crystal	space group	system	theory	remark	ΔEf [eV]
BaSeS	#63	neutral V_{Ba} center, 30-atom cell, μi = μi(pure element)	HSE06+D3(BJ)	doubtful: it includes the strain energy of another functional's geometry	7.0
ordered Ti5Ge1.5Si1.5	#189	neutral V_{Ge} center, 32-atom cell, μi = μi(pure element)	PET-OMat-S (machine-learned potential)	-	3.6
Sc4RuAg	#123	neutral Ag_{Sc} center (next to 4 Ag and 9 Sc), 24-atom cell, μi = μi(pure element)	PET-OMAD-S (machine-learned potential)	-	-0.1
BaSr2Sc2O6	#139	neutral Sc_{Sr} center, 33-atom cell, μi = μi(pure element)	HSE06	doubtful: it includes the strain energy of another functional's geometry	0.6
BaAg2SiSTe3	P1	neutral Ag vacancy (site 2 of 2), 32-atom cell, from the pure elements	PBEsol	-	0.3
Ba2ScPbO6	#225	neutral H_{i} center, 40-atom cell, μi = μi(pure element)	r2SCAN+SOC	doubtful: it includes the strain energy of another functional's geometry	-2.0
lithium tetraiodogallate (LiGaI4)	#82	neutral V_{Ga} center, 48-atom cell, μi = μi(pure element)	PET-OMat-S (machine-learned potential)	-	3.5
lanthanum yttrium oxide (LaYO3)	#187	neutral V_{Y} center, 45-atom cell, μi = μi(pure element)	PBEsol	-	11.9